Calculated properties

formula & case & theory & remark & thermodynamic transition level ε(+4/+2) relative to the valence band maximum of amorphous InGaZnO$_4$ [eV] & thermodynamic transition level ε(+4/0) relative to the valence band maximum of amorphous InGaZnO$_4$ [eV] \\
\hline
missing O atom with Se added, near the boundary of amorphous SiO$_2$ on amorphous InGaZnO$_4$ & distance from interface 1 into the amorphous InGaZnO$_4$: 1.3 Å & HSE06 hybrid DFT & one site in one model; the glass itself may hold the carrier; includes a wider rearrangement of the stack; an unsure charge correction; this method missed its lab check & 1.97 & 2.01 \\